Calculated properties

We ran PBEsol on HSE06 geometries on a Ru_Zn center in zinc monoxide (ZnO) (charge 0, spin 2, about Cs symmetry, nucleus: Zn with 4 O at 1.96 to 1.98 Å, 3.13 Å from the atom with the most spin, mean of 2 alike) (remark: the isotropic part lacks core polarization) and found that its isotropic hyperfine coupling constant of ⁶⁷Zn is -0.50 MHz and its ⁶⁷Zn dipolar hyperfine coupling T (A∥ = a_iso + 2T) is -0.23 MHz.